Calculated properties

When W/Au(111) (single adatom, 3% biaxial compression) is calculated with PBEsol (remark: not checked against measurements; the adatom is metastable, as it's lower once it enters or rearranges the surface), the lowest hopping diffusion barrier is 0.093 eV and the adatom–substrate atom exchange barrier is 0.320 eV.

When an isolated H adatom on Al(100) is calculated with r²SCAN+rVV10 (remark: this method missed its lab check on barriers), the lowest hopping diffusion barrier is 0.264 eV.